According to spin-polarised G₀W₀@r2SCAN, AgCoF3 (R-3c) (start: r²SCAN) has a lowest empty d level relative to the conduction band minimum (G0W0 on top of r²SCAN) of 2.28 eV.

According to spin-polarised G₀W₀@r2SCAN, tetragonal spinel iron(II) chromite (start: r²SCAN) has a lowest empty d level relative to the conduction band minimum (G0W0 on top of r²SCAN) of 0.00 eV.

According to spin-polarised G₀W₀@r2SCAN, MnB2O4 (I-4, No. 82) (start: r²SCAN) has a lowest empty d level relative to the conduction band minimum (G0W0 on top of r²SCAN) of 0.00 eV.

According to spin-polarised G₀W₀@r2SCAN, α-ferrous sulphate (start: r²SCAN) has a lowest empty d level relative to the conduction band minimum (G0W0 on top of r²SCAN) of 0.00 eV.

At the spin-polarised G₀W₀@r2SCAN level, perovskite MgCoH3 (start: r²SCAN) shows a lowest empty d level relative to the conduction band minimum (G0W0 on top of r²SCAN) of 0.00 eV.